DFT results

Fe5Al2 (space group R-3m) by r2SCAN → first (lowest) plasmon energy 17.00 eV
SnPt5P (space group #123) by r2SCAN → first (lowest) plasmon energy 18.24 eV, width of the hyperbolic frequency range 0.00 eV
PtCo2S4 (space group #227) by r2SCAN → first (lowest) plasmon energy 22.81 eV
Hf8C3N4 (space group #12) by r2SCAN → first (lowest) plasmon energy 19.26 eV